Simulation summary

## Mn3O4 (manganomanganic oxide) in Fdd2, under uniaxial strain of -0.8% in the [001] direction
DFT (PBEsol) results
remark: doubtful: differences from other cells or methods may come from unequal k-meshes, smearings or other settings
largest spin moment on one atom: 3.550 μB
experiment: unstrained Mn3O4 (hausmannite, I41/amd): ordered moment 3.25 μB (for Mn, 4.7 K, octahedral B' site)